BEEF-vdW on rescaled rev-vdW-DF2 geometries run on I placed in a single Ti vacancy 4.2 Å below the γ-TiAl(110) surface with Al termination, indexed on the four-atom unit cell (remark: the same calculation in rev-vdW-DF2 missed its lab check on pure metals) finished: formation energy of substitutional I on the Ti site relative to HI(g) − 1/2 H2(g) and Ti(s) = 3.11 eV